We ran LDA on Ga1 Mg1 Ni2 (Fm$\bar{3}$m) (keeping the MgPd$_{2}$Ga lattice) and found that its density of states within about 0.2 eV of the Fermi energy is 0.671 states/eV per atom, its Fermi-surface average of v$_{F}$ is 5.034 10⁵ m/s and its maximum site-projected spin moment is 0.000 μB.
We ran r2SCAN+SOC on As1 Hf6 Sn2 (P$\bar{6}$2m) and found that its density of states within about 0.2 eV of the Fermi energy is 0.388 states/eV per atom.
We ran PBEsol on Pt2NiCuAl6 (Amm2) and found that its density of states within about 0.2 eV of the Fermi energy is 0.252 states/eV per atom.
When Mo4 Sc1 W1 (C2/m) is calculated with OFR2, the density of states within about 0.2 eV of the Fermi energy is 0.667 states/eV per atom.
When PtPd2NiGe4 (Pm) (+4.5% uniaxial strain along [001]) is calculated with HSE12s, the density of states within about 0.2 eV of the Fermi energy is 0.249 states/eV per atom.
When hexagonal C40 titanium disilicide (+1.5% [1$\bar{1}$00] uniaxial strain) is calculated with PBEsol, the density of states within about 0.2 eV of the Fermi energy is 0.404 states/eV per atom, the strain energy per atom is 3.082 meV/atom and the uniaxial normal stress (compression negative) is 4.624 GPa.
When As2 C1 Sc4 (I4/mmm) (keeping the Sc$_{4}$CSb$_{2}$ lattice) is calculated with r2SCAN, the density of states within about 0.2 eV of the Fermi energy is 0.916 states/eV per atom, the G$_{VRH}$ is 43.92 GPa, the polycrystalline Young's modulus (Hill) is 100.7 GPa, the single-crystal elastic constant C11 is 143.9 GPa, the single-crystal elastic constant C12 is 3.20 GPa and the single-crystal elastic constant C13 is 13.04 GPa.
When In3Te2 (R-3m) (at 3 GPa) is calculated with LDA, the density of states within about 0.2 eV of the Fermi energy is 0.325 states/eV per atom.
When RuAgCu2 (P2/m) is calculated with r2SCAN, the density of states within about 0.2 eV of the Fermi energy is 0.390 states/eV per atom and the Fermi-surface average of v$_{F}$ is 5.326 10⁵ m/s.
When Ca2 O4 Re1 (I4/mmm) is calculated with PBEsol, the density of states within about 0.2 eV of the Fermi energy is 0.263 states/eV per atom.
When Pt2 Sr1 Zn3 (P6/mmm) is calculated with OFR2, the density of states within about 0.2 eV of the Fermi energy is 0.405 states/eV per atom.
When Rh1 Ti8 (I4/mmm) is calculated with rVV10, the density of states within about 0.2 eV of the Fermi energy is 1.830 states/eV per atom.